{"compound": "As2 Cu1 Zr6(11-20) surface", "space_group": "P-62m", "system": "terminated by Zr over 2 Zr", "method": "r2SCAN", "E_vac − EF [eV]": 3.76}
{"compound": "β-Y2Si2O7", "system": "vacancy on the oxygen sublattice (V(O)), 2c site (0, 0, 0.5), most favorable growth conditions for this defect", "method": "r2SCAN with HSE06 band edges", "remark": "further charges may be stable", "midgap formation energy [eV]": -0.22}
{"compound": "MgBeSe2", "space_group": "I-42d", "system": "interstitial Se", "method": "HSE06", "(0/2−) CTL above the VBM [eV]": 3.35, "(0/2−) CTL below the CBM [eV]": 0.30}
{"compound": "CaMn(BO3)2", "space_group": "R-3", "system": "(10-11) surface, ending in O over half a plane of Ca and B", "method": "r2SCAN+U", "energy of filled surface states above the top of the valence band [eV]": 0.46, "empty surface state depth below EC [eV]": 0.95, "average surface stress (fxx + fyy)/2 (positive in tension) [N/m]": 0.8}
{"compound": "B2 C2 Er1(100) surface", "space_group": "P4/mbm", "system": "terminated by a half-occupied layer of Er over B", "method": "r2SCAN", "outward relaxation of surface Er atoms relative to the slab center [Å]": -0.22}
{"compound": "SrMg2As2", "space_group": "P-3m1", "system": "(0001) surface, ending in Mg over As", "method": "r2SCAN+rVV10", "surface energy per unit area [J m-2]": 0.82}
{"compound": "M'-LuTaO4", "system": "native oxygen interstitial (O(i)), optimal growth conditions for forming the defect", "method": "r2SCAN with HSE06 band edges", "formation energy in the +2 charge state with the Fermi level at the valence band maximum [eV]": 1.15, "formation energy in the +1 charge state with the Fermi level at the valence band maximum [eV]": 1.69, "formation energy in the 0 charge state with the Fermi level at the valence band maximum [eV]": 2.66, "formation energy in the -1 charge state with the Fermi level at the valence band maximum [eV]": 5.42, "formation energy in the -2 charge state with the Fermi level at the valence band maximum [eV]": 7.83}
{"compound": "Ag1 As1 Ba1", "space_group": "P6_3/mmc", "system": "vacancy on the arsenic sublattice (V(As))", "method": "r2SCAN+rVV10 with HSE06 band edges", "number of unpaired spins in charge state +1": 0.00, "number of unpaired spins in charge state 0": 1}
{"compound": "Ge6 Ir7 Sc4(110) surface", "space_group": "Im-3m", "system": "terminated by Sc2IrGe2 over 2 Ir and, on the other side, terminated by 2 Ir over 2 Ge", "method": "r2SCAN", "mean surface energy γ [J m-2]": 1.97, "mean direction-averaged surface stress (tensile positive) [N/m]": 1.2}
{"compound": "Co2 La5(001) surface", "space_group": "C2/c", "system": "terminated by La over La and Co", "method": "r2SCAN", "E_vac − EF [eV]": 2.75}
{"compound": "Bi2 O6 Te1", "space_group": "P2_1/c", "system": "fluorine dopant on an oxygen site (F(O)), Wyckoff 4e, x = 0.26, y = 0.78, z = 0.1, equilibrated with the competing phases the compound would decompose into", "method": "r2SCAN with HSE06 band edges", "formation energy in the +1 charge state with the Fermi level at the valence band maximum [eV]": -1.58, "formation energy in the 0 charge state with the Fermi level at the valence band maximum [eV]": 1.96, "formation energy in the -1 charge state with the Fermi level at the valence band maximum [eV]": 4.75}
{"compound": "Bi2 O2 S1(103) surface", "space_group": "I4/mmm", "system": "terminated by O over Bi", "method": "r2SCAN", "computed electronic band gap of the surface [eV]": 1.21}
{"compound": "monoclinic HfO2", "space_group": "P2_1/c", "system": "complex of interstitial hydrogen and a magnesium dopant on a hafnium site (H(i)–Mg(Hf))", "method": "HSE06", "(−/3−) CTL above the VBM [eV]": 4.72, "(−/3−) CTL below the CBM [eV]": 0.97}
{"compound": "ordered Mg0.5Zn0.5Se", "space_group": "P-4m2", "system": "aluminum dopant on a magnesium site (Al(Mg))", "method": "HSE06", "remark": "further charges may be stable", "(+/0) CTL above the VBM [eV]": 2.90, "(+/0) CTL below the CBM [eV]": 0.04}
{"compound": "Ba1 Ga1 Pt1 Sr1", "space_group": "R3m", "method": "r2SCAN+rVV10", "net magnetisation M of the isolated layer [μB per formula unit]": 0.51, "monolayer thickness t (top to bottom atomic plane) [Å]": 3.96, "single-layer strain on separation from the parent crystal [%]": 1.2, "basal spacing of the crystal [Å]": 8.36, "nearest atom-pair distance across the interlayer gap [Å]": 4.92}
{"compound": "Hg1 Te3 Zn2", "space_group": "Cc", "system": "lanthanum dopant on a mercury site (La(Hg)), optimal growth conditions for forming the defect", "method": "r2SCAN+rVV10 with HSE06 band edges", "remark": "further charges may be stable", "formation energy in the +1 charge state with the Fermi level at the valence band maximum [eV]": 1.28, "formation energy in the 0 charge state with the Fermi level at the valence band maximum [eV]": 2.62, "formation energy in the -1 charge state with the Fermi level at the valence band maximum [eV]": 3.91}